Rb2WN2F2 (Fmm2) was studied in HSE06, where its calculated band gap equals 1.34 eV.
Si2TeSe3 (C2) was studied in at 0 K, r²SCAN, where its largest clamped Pockels coefficient r equals 5.41 pm/V, its clamped n³r in the best direction equals 86.1 pm/V and its largest clamped n³r over the permittivity along the field equals 10.05 pm/V.
Cs2PdCl2F4 (I4/mmm) was studied in r²SCAN, where its density equals 4.22 g/cm³, its energy above competing phases equals 21 meV/atom and its cohesive energy equals 3.32 eV/atom.
Within r²SCAN+rVV10, from the optical spectrum, CaIn2Bi (P4/mmm) is found to have a plasma energy of the free electrons of 6.50 eV.
Within a learned potential, Reuss's bound at 300 K, on a structure that the potential relaxed and DFT didn't, HoGa2 (holmium digallide) (Imma) is found to have a Reuss bulk modulus at 300 K by a learned potential of 77.8 GPa.
Within r²SCAN, Ba(N3)2 (barium diazide) (P2_1/m) is found to have a net magnetic moment of 0.00 μB/atom.
As measured, Cu2ZnSiS4 (α, orthorhombic) has a band gap of 3.04 eV. kesterite CZSiS was studied in HSE06, where its calculated band gap equals 2.98 eV.
SrPb(TeO3)2 (Pm) was studied in r²SCAN (remark: without LO-TO splitting), where its highest zone-center phonon frequency equals 741 cm-1.
Mg3Hg2 (P4/mbm) was studied in r²SCAN, where its volume equals 21.6 Å³/atom.
LaIr2 (Fd-3m) was studied in r²SCAN, where its phonon-limited resistivity at 300 K along the best direction in r2SCAN equals 53.75 μΩ cm, its ratio of the highest to the lowest resistivity by direction in r2SCAN equals 1, its phonon-limited resistivity at 77 K by Ziman's formula in r2SCAN equals 11.18 μΩ cm, its rise of the phonon-limited resistivity with temperature at 300 K in r2SCAN equals 0.344 % per K, its Drude lifetime of the electrons at 300 K in r2SCAN equals 14.3 fs and its plasma energy in r2SCAN equals 2.52 eV.
Within r²SCAN with the coupling to phonons, LiAl7 (Fm-3m) is found to have a Sommerfeld coefficient γ in r2SCAN of 8.79 mJ/(mol K²).
Within G0W0@r²SCAN, Ge2TeSe (R-3m) (gap: G0W0, wavelength: 1064, thickness: 500) is found to have a calculated band gap by G0W0 to which the spectrum is moved of 0.48 eV.
Te3O5F2 (P2_1) was studied in r²SCAN+rVV10, where its static dielectric constant equals 14.7.
Within r²SCAN, LiNiAl2 (P63/mmc) is found to have a density of 3.61 g/cm³, an energy above competing phases of 128 meV/atom, a cohesive energy of 3.71 eV/atom and a states at Fermi level of 0.26 per eV per atom.
Within HSE06, ZnSi(BO3)2 (R-3) is found to have a net magnetic moment of 0.00 μB/atom.
Within PBEsol, PbLa2SeS3 (Pnma) is found to have a calculated least direct gap of 0.72 eV.
Within PBE, PdAu3Hg2Tl (R-3m) is found to have a net magnetic moment of 0.00 μB/atom.
La2Cd (I4/mmm) was studied in r²SCAN, where its density equals 6.53 g/cm³, its energy above competing phases equals -6 meV/atom and its states at Fermi level equals 0.72 per eV per atom.
Hf2BiP (P63/mmc) was studied in phonons alone in r²SCAN, at 300 K, where its mean free path of electrons at 300 K equals 14.6 nm.
Within PET-MAD, by classical dynamics at 300 K, Co3OsSb12 (R-3) (temperature: 1200) is found to have a linear thermal expansion at 300 K in dynamics under a universal potential of 8.5 10⁻⁶/K.
PbPt(CN)4 (P2/c) was studied in r²SCAN+rVV10, where its density equals 4.82 g/cm³, its energy above competing phases equals 306 meV/atom and its cohesive energy equals 5.69 eV/atom.
Within r²SCAN+rVV10, Pd2AsI2 (R3m) is found to have a density of 7.35 g/cm³, an energy above competing phases of 44 meV/atom, a cohesive energy of 3.24 eV/atom and a states at Fermi level of 0.54 per eV per atom.
Within G0W0@r²SCAN, KWO2N (C2/c) (start: r²SCAN) is found to have a least direct gap by G0W0 from r2SCAN of 5.04 eV and an excess of the least direct gap over the band gap by G0W0 from r2SCAN of 0.06 eV.
KCO2(NO3) (P1) was studied in r²SCAN, where its calculated least direct gap equals 3.90 eV.